Within r2SCAN-L, Hf2S (P6_3/mmc) is found to have a volume of 19.3 Å³/atom. Nb2InC (R3m) was studied in GGA-PBEsol, where its volume equals 15.4 Å³/atom. Within PBEsol+D3(BJ), In4PN2Sb (P-4m2) is found to have a ΔH_f of 0.14 eV atom⁻¹. Within GGA-PBEsol, BaZnInSn (R3m) is found to have an elastic-constant Debye temperature T_D of 173.4 K.